Compound & Space group & Functional & Polycrystalline longitudinal elastic wave velocity v$_l$ [km s⁻¹] & Shear sound speed (polycrystalline) [km s⁻¹] & Debye characteristic temperature from elastic data [K] \\
\hline
Mn$_4$MoTi & F$\bar{4}$3m & MACE-MPA-0 (machine-learned potential) & 5.854 & 2.799 & 402.3 \\